Computed values

Q: What does r2SCAN meta-GGA give for CaMgGeSe₃ (space group No. 174) (remark: without LO-TO splitting)?
A: The highest optical phonon frequency at Γ is 214 cm-1.

Task: estimate the DFT (PBE) result for beryllium oxide (space group No. 136) (remark: without LO-TO splitting).
Answer: highest optical phonon frequency at Γ 956 cm-1
In the lab, BeO (bromellite, P63mc) shows a highest zone-centre phonon of 1097 cm⁻¹ (Raman).